DFT results

Q: What does r²SCAN give for SrRu2Al2B (P4/mmm)?
A: The average Sr Bader charge is 1.34 e, the average Ru Bader charge is -1.54 e, the average Al Bader charge is 1.04 e and the average B Bader charge is -0.35 e.

Q: What does r2SCAN+U give for CrTa2O5N (#1)?
A: The average Cr Bader charge is 1.90 e, the average Ta Bader charge is 2.96 e, the average O Bader charge is -1.27 e and the average N Bader charge is -1.48 e.

Q: What does r2SCAN+rVV10 give for La3Sb2O (#62)?
A: The average La Bader charge is 1.62 e, the average Sb Bader charge is -1.75 e and the average O Bader charge is -1.38 e.

Task: estimate the r²SCAN result for Ba3CaPt8 (R3m).
Answer: average Ba Bader charge 1.23 e, average Ca Bader charge 1.44 e and average Pt Bader charge -0.64 e

Task: estimate the r²SCAN result for Mg2ZnAl2 (#15).
Answer: average Mg Bader charge 1.10 e, average Zn Bader charge -1.65 e and average Al Bader charge -0.28 e

Q: What does r2SCAN+rVV10 give for ScAlSe3 (#62)?
A: The average Sc Bader charge is 1.81 e, the average Al Bader charge is 2.23 e and the average Se Bader charge is -1.34 e.

Task: estimate the r²SCAN result for YSc2Ga (#63).
Answer: average Y Bader charge 1.03 e, average Sc Bader charge 0.73 e and average Ga Bader charge -2.49 e

Q: What does r²SCAN give for Zn11Sn (#141)?
A: The average Zn Bader charge is -0.04 e and the average Sn Bader charge is 0.40 e.

Q: What does r²SCAN give for Mg6AuIn3 (#11)?
A: The average Mg Bader charge is 1.39 e, the average Au Bader charge is -3.58 e and the average In Bader charge is -1.58 e.

Q: What does r2SCAN+rVV10 give for RbGa3S5 (#14)?
A: The average Rb Bader charge is 0.86 e, the average Ga Bader charge is 1.31 e and the average S Bader charge is -0.96 e.

Q: What does r²SCAN give for Mg6Sn5Bi (#71)?
A: The average Mg Bader charge is 1.46 e, the average Sn Bader charge is -1.45 e and the average Bi Bader charge is -1.50 e.

Task: estimate the r2SCAN+rVV10 result for Rb3PtP2 (C2/c).
Answer: average Rb Bader charge 0.74 e, average Pt Bader charge -0.87 e and average P Bader charge -0.68 e

Q: What does r2SCAN+U give for Ac2Cu2O5 (#12)?
A: The average Cu Bader charge is 1.01 e, the average Ac Bader charge is 2.27 e and the average O Bader charge is -1.31 e.

Q: What does r2SCAN+U give for SrPuCl4 (#15)?
A: The average Sr Bader charge is 1.65 e, the average Pu Bader charge is 1.50 e and the average Cl Bader charge is -0.79 e.

Q: What does r2SCAN+rVV10 give for KCdSbTe3 (#11)?
A: The average K Bader charge is 0.81 e, the average Cd Bader charge is 0.53 e, the average Sb Bader charge is 0.69 e and the average Te Bader charge is -0.67 e.

Q: What does r²SCAN give for Ca2Ag3TaO6 (C2/m)?
A: The average Ag Bader charge is 0.52 e, the average Ca Bader charge is 1.58 e, the average Ta Bader charge is 3.01 e and the average O Bader charge is -1.29 e.

Task: estimate the r²SCAN result for ZrTi5N4 (#12).
Answer: average Zr Bader charge 1.94 e, average Ti Bader charge 1.17 e and average N Bader charge -1.95 e

Q: What does r²SCAN give for Cu10In7 (#12)?
A: The average Cu Bader charge is -0.21 e and the average In Bader charge is 0.30 e.

Q: What does r²SCAN give for La2NbPt3Si4 (#115)?
A: The average La Bader charge is 1.60 e, the average Nb Bader charge is 0.94 e, the average Pt Bader charge is -1.77 e and the average Si Bader charge is 0.30 e.

Q: What does r2SCAN+rVV10 give for zinc telluride (#136)?
A: The average Zn Bader charge is 0.61 e and the average Te Bader charge is -0.61 e.

Q: What does r²SCAN give for Rh5Ge2As (#55)?
A: The average Rh Bader charge is -0.24 e, the average Ge Bader charge is 0.49 e and the average As Bader charge is 0.21 e.

Task: estimate the r2SCAN+U+rVV10 result for Cu2(NO3)4·5H2O (#15).
Answer: average Cu Bader charge 1.30 e, average N Bader charge 0.90 e, average H Bader charge 0.65 e and average O Bader charge -0.74 e

Task: estimate the r²SCAN result for FeNi2Rh (I-4m2).
Answer: average Fe Bader charge 0.59 e, average Ni Bader charge -0.02 e and average Rh Bader charge -0.55 e

Task: estimate the r²SCAN result for Gd3O4Br (#63).
Answer: average Gd Bader charge 2.12 e, average O Bader charge -1.39 e and average Br Bader charge -0.80 e